Simulation summary

When a surface Pd atom (bonded to 9 Pd, and to O of the adsorbate; level with the adsorbate-free surface's top heavy atom) beside intact adsorbed acetylacetone (enol) on bare Pd(111) (coverage 0.95 per nm²) is calculated with RPBE ΔSCF on r2SCAN+rVV10 geometries (remark: its lab check passed, but had no case like this), the Pd 3d5/2 core-level binding energy relative to EF (calibrated against one experimental peak) is 335.08 eV and the Pd 3d5/2 binding energy shift relative to the substrate peak is -0.01 eV.